Computed values

DFT (PBE) predicts that In_Pb (site 2 of 2) in Pb4CdSnTe6 [P-3m1, trigonal] (1 in every 12 substituted) has a ΔE_sub of 0.39 eV.
rVV10 predicts that I_Se in ordered PtSSe0.5Te0.5 [Pm, monoclinic] (1 in every 4 substituted) (remark: doubtful: it includes the strain energy of another functional's geometry) has a ΔE_sub of 0.52 eV.
PBE+D3(BJ) gives I_Se in ordered InSe0.5S0.5 [R3m, rhombohedral] (1 in every 7 substituted) (remark: doubtful) a ΔE_sub of 0.72 eV.
DFT (PBEsol) predicts that Sb_Te (site 2 of 3) in Cd5HgS3Te3 [P3m1, trigonal] (1 in every 9 substituted) has a ΔE_sub of 1.44 eV.
PET-OMat-S+D3(BJ) (machine-learned potential) gives Ti_Y in YLuO3 [P3m1, trigonal] (1 in every 6 substituted) a ΔE_sub of 2.46 eV.
DFT (PBEsol) gives Bi_Ta (site 2 of 2) in Ta3WN4 [P-6m2, hexagonal] (1 in every 12 substituted) a ΔE_sub of 6.59 eV.
SevenNet-l3i5 (machine-learned potential) predicts that P substituting for Se (next to 3 Sb) in BiSb3Se3Te3 [Cm] (1 in 9) (remark: doubtful: it includes the strain energy of another functional's geometry) has a ΔE_sub of 0.99 eV.
r2SCAN+rVV10 gives O_N (next to 3 Al and 1 Ga) in Ga5AlN3P3 [P3m1, trigonal] (1 in every 9 substituted) a ΔE_sub of -1.59 eV.
DFT-LDA predicts that N_O (site 3 of 3) in Ta2O5 (tantalum pentoxide) [Cmmm, orthorhombic] (1 in every 20 substituted) has a ΔE_sub of 4.89 eV.
r2SCAN meta-GGA predicts that Ga_Si in HfSiC2 [P6_3mc, hexagonal] (at a (0001) biaxial strain of +0.8% (ordered structure's axes), site fraction 1/8) has a ΔE_sub of 1.69 eV.
PET-OMat-S (machine-learned potential) gives Bi_As (next to 4 Ga) in Ga2AlAs3 [P3m1, trigonal] (1 in every 12 substituted) a ΔE_sub of 1.21 eV.
SevenNet-0 (machine-learned potential) predicts that Bi_Sb in ordered AlAs0.75Sb0.25 [Pmm2, orthorhombic] (1 in every 4 substituted) has a ΔE_sub of 0.69 eV.
DFT (PBEsol) gives Zr_Nb in VTaNbC3 [P3m1, trigonal] (1 in every 4 substituted) (remark: doubtful: the cells may differ in a second way, such as a distortion that only some of them made, so their differences needn't come from the stated change) a ΔE_sub of -0.64 eV.
PET-OMat-S (machine-learned potential) predicts that P_S in NbWS2Se2 [P-6m2, hexagonal] (1 in every 8 substituted) (remark: doubtful: it includes the strain energy of another functional's geometry) has a ΔE_sub of 1.24 eV.
DFT (PBEsol) predicts that Ru substituting for Nb in VNbAs2Cl2 [P2/m] (1 in 4) has a ΔE_sub of 1.28 eV.
MACE-MPA-0+D3(BJ) (machine-learned potential) gives Ag substituting for Zn in ZnGeN2 [R3m] (1 in 7) a ΔE_sub of 2.90 eV.